Relaxed structures from a DFT study of a free-standing (10-10) film of 12 cation layers cut from α (corundum, R-3c) Al2O3; indexed on a 4.8 × 4.8 × 13.0 Å cell, with 2 NH3 taken up on each face per 62 Å² cell

They can include metastable forms, forms that only their symmetry keeps from distorting, and reference structures, such as a clean host or a free molecule. Many lattices were held, and may come from another functional. Learned potentials proposed many of the starting structures, and made any amorphous part.

A film (48 Al, 12 H, 4 N and 72 O atoms), relaxed in r2SCAN+rVV10:
136
Lattice="4.7496 0 0 0 12.9631 0 0 0 33.5" pbc="T T F"
H 2.304 5.51 6.991
H 2.879 2.56 7.206
H 3.891 5.589 7.428
H 1.284 2.324 7.501
N 2.942 5.5 7.778
N 2.196 2.421 7.944
H 0.594 9.409 8.142
O 2.901 12.175 8.449
Al 2.344 0.79 9.008
O 0.84 9.813 8.976
Al 2.449 4.052 9.114
H 0.006 4.201 9.079
O 4.176 3.393 9.154
O 1.011 5.397 9.234
Al 2.473 6.616 9.301
O 3.989 7.571 9.33
O 0.642 0.951 9.415
Al 2.234 10.877 9.366
Al 4.721 8.857 10.436
Al 0.037 2.398 10.521
O 3.178 5.383 10.475
Al 0.05 6.26 10.522
O 1.48 7.605 10.505
O 3.278 1.102 10.559
O 3.173 9.879 10.552
O 1.488 11.807 10.642
O 1.694 3.222 10.661
Al 0.06 12.845 10.727
O 4.019 7.595 11.824
O 0.724 1.119 11.933
O 3.856 3.23 11.949
Al 2.399 4.56 11.92
Al 2.359 8.389 11.93
O 0.924 9.677 11.912
Al 2.392 1.943 11.972
O 0.758 5.424 12.044
Al 2.361 11.042 12.011
O 3.987 11.917 12.077
O 1.668 3.257 13.212
O 3.1 9.725 13.173
Al 0.015 4.086 13.308
O 3.31 5.405 13.304
Al 4.748 6.728 13.288
Al 0.007 10.545 13.296
Al 4.74 0.25 13.391
O 1.651 7.56 13.417
O 1.434 11.873 13.365
O 3.094 1.084 13.458
O 0.732 5.403 14.572
O 4.008 11.881 14.592
O 0.922 1.085 14.731
Al 2.381 2.414 14.704
Al 2.378 6.234 14.671
O 3.83 7.567 14.674
Al 2.375 8.874 14.68
Al 2.368 12.731 14.721
O 4.032 3.246 14.808
O 0.727 9.719 14.786
O 1.648 7.561 15.934
O 3.107 1.085 15.972
Al 0.001 8.398 16.045
Al 0.002 1.932 16.09
O 1.459 3.246 16.074
Al 0.002 4.566 16.054
O 3.294 9.726 16.052
Al 0 11.042 16.065
O 3.103 5.403 16.166
O 1.645 11.886 16.194
O 4.024 3.244 17.335
O 0.733 9.725 17.306
Al 2.375 4.081 17.448
O 0.918 5.402 17.428
Al 2.376 6.715 17.411
Al 2.379 10.569 17.435
O 3.834 11.885 17.448
Al 2.377 0.25 17.456
O 4.021 7.563 17.528
O 0.73 1.086 17.567
O 3.095 5.403 18.694
O 1.651 11.892 18.714
O 3.298 1.081 18.827
Al 4.749 2.413 18.83
Al 4.746 6.234 18.797
O 1.455 7.564 18.77
Al 0.01 8.881 18.779
Al 0.003 12.736 18.82
O 1.646 3.245 18.929
O 3.119 9.73 18.908
O 4.033 7.565 20.043
O 0.726 1.088 20.084
Al 2.388 8.398 20.11
O 0.944 9.738 20.135
Al 2.38 1.92 20.213
O 3.817 3.244 20.197
Al 2.362 4.563 20.193
Al 2.371 11.066 20.204
O 0.709 5.392 20.289
O 4.028 11.886 20.327
O 3.141 9.695 21.423
O 1.619 3.225 21.457
Al 4.735 6.705 21.529
Al 0.018 10.569 21.489
Al 0.019 0.259 21.571
Al 4.727 4.089 21.581
O 3.271 5.419 21.552
O 1.653 7.53 21.569
O 1.454 11.934 21.588
O 3.109 1.054 21.676
O 0.683 5.427 22.84
Al 2.319 8.768 22.775
O 3.849 7.548 22.942
O 0.89 9.805 22.859
O 3.955 11.735 22.947
O 0.898 1.044 22.995
Al 2.327 2.389 22.978
O 3.95 3.267 23.026
Al 2.34 6.252 22.98
Al 2.407 12.757 23.063
O 1.735 7.699 24.086
Al 0.143 10.736 24.133
O 3.139 1.078 24.171
Al 4.654 2.033 24.199
O 1.366 3.252 24.266
O 2.95 5.257 24.348
H 2.37 4.448 24.422
Al 4.677 4.598 24.386
Al 0.033 7.861 24.492
O 1.54 11.798 24.523
O 4.224 9.439 25.049
H 1.783 12.207 25.357
N 0.18 6.23 25.556
N 4.186 3.15 25.723
H 1.092 6.327 26
H 3.238 3.062 26.074
H 4.246 6.091 26.294
H 0.075 3.14 26.509

A film (48 Al, 12 H, 4 N and 72 O atoms), relaxed in r2SCAN+rVV10:
136
Lattice="4.7496 0 0 0 12.9631 0 0 0 33.5" pbc="T T F"
H 2.45 11.992 6.995
H 1.87 9.042 7.205
H 0.863 12.07 7.429
H 3.465 8.804 7.498
N 1.811 11.981 7.781
N 2.554 8.901 7.942
H 4.151 2.91 8.144
O 1.846 5.689 8.45
O 3.91 3.324 8.976
Al 2.407 7.268 9.004
Al 2.303 10.531 9.115
H 4.746 10.682 9.081
O 0.576 9.873 9.153
O 3.741 11.877 9.238
Al 2.279 0.132 9.306
O 0.763 1.086 9.334
Al 2.516 4.391 9.363
O 4.109 7.429 9.409
Al 0.031 2.372 10.439
O 3.272 1.119 10.511
Al 4.715 8.876 10.518
O 1.574 11.861 10.479
Al 4.702 12.739 10.528
O 1.579 3.394 10.552
O 3.266 5.319 10.637
O 1.474 7.581 10.554
Al 4.693 6.359 10.719
O 3.059 9.702 10.66
O 0.734 1.11 11.83
Al 2.394 1.902 11.937
O 3.828 3.191 11.914
O 4.028 7.597 11.925
O 0.896 9.71 11.948
Al 2.352 11.04 11.923
Al 2.391 4.555 12.006
Al 2.361 8.423 11.966
O 3.994 11.904 12.05
O 0.766 5.431 12.071
O 1.653 3.239 13.175
O 3.085 9.737 13.209
Al 0.006 0.245 13.297
Al 4.746 4.059 13.297
Al 4.737 10.567 13.307
O 1.443 11.885 13.31
O 3.101 1.076 13.426
O 3.319 5.387 13.358
Al 0.014 6.727 13.381
O 1.659 7.561 13.448
O 0.744 5.393 14.584
O 4.02 11.885 14.578
O 0.923 1.082 14.685
Al 2.378 2.39 14.686
Al 2.384 6.244 14.708
O 3.831 7.564 14.718
Al 2.372 8.893 14.698
Al 2.374 12.715 14.683
O 4.027 3.233 14.792
O 0.722 9.726 14.802
O 3.105 1.08 15.949
O 1.647 7.562 15.955
Al 0.004 1.914 16.063
O 1.459 3.237 16.056
Al 0.003 4.553 16.06
Al 0.003 8.412 16.07
O 3.295 9.73 16.068
Al 0.001 11.05 16.058
O 3.108 5.397 16.181
O 1.649 11.888 16.178
O 4.024 3.237 17.321
O 0.733 9.728 17.319
Al 2.379 0.248 17.436
Al 2.375 4.074 17.441
O 0.92 5.395 17.432
Al 2.378 6.713 17.429
Al 2.379 10.573 17.44
O 3.834 11.888 17.444
O 4.022 7.563 17.544
O 0.731 1.083 17.55
O 3.097 5.399 18.698
O 1.652 11.892 18.708
O 3.298 1.08 18.815
Al 4.749 2.41 18.817
Al 4.747 6.232 18.802
O 1.456 7.561 18.781
Al 0.01 8.882 18.791
Al 0.004 12.735 18.813
O 1.646 3.24 18.921
O 3.12 9.732 18.915
O 0.727 1.086 20.073
O 4.034 7.564 20.052
Al 2.389 8.398 20.118
O 0.945 9.738 20.141
Al 2.381 1.917 20.203
O 3.818 3.24 20.19
Al 2.363 4.559 20.193
Al 2.372 11.066 20.203
O 0.711 5.389 20.291
O 4.029 11.887 20.325
O 3.142 9.694 21.428
O 1.62 3.222 21.45
Al 4.736 6.703 21.534
Al 0.017 10.57 21.492
Al 0.019 0.26 21.563
Al 4.728 4.086 21.576
O 3.272 5.416 21.552
O 1.654 7.529 21.575
O 1.454 11.935 21.585
O 3.109 1.053 21.669
O 0.685 5.425 22.84
Al 2.32 8.768 22.78
O 3.85 7.545 22.946
O 0.892 9.807 22.862
O 3.954 11.733 22.946
O 0.898 1.044 22.989
Al 2.328 2.388 22.972
O 3.95 3.265 23.021
Al 2.341 6.251 22.982
Al 2.406 12.755 23.06
O 1.736 7.698 24.091
Al 0.143 10.737 24.135
O 3.139 1.077 24.165
Al 4.655 2.032 24.194
O 1.367 3.25 24.262
O 2.951 5.253 24.347
H 2.372 4.445 24.419
Al 4.678 4.596 24.385
Al 0.034 7.86 24.496
O 1.538 11.802 24.523
O 4.224 9.439 25.05
H 1.779 12.215 25.354
N 0.181 6.227 25.558
N 4.187 3.146 25.719
H 1.092 6.323 26.002
H 3.239 3.058 26.071
H 4.246 6.086 26.295
H 0.076 3.135 26.505
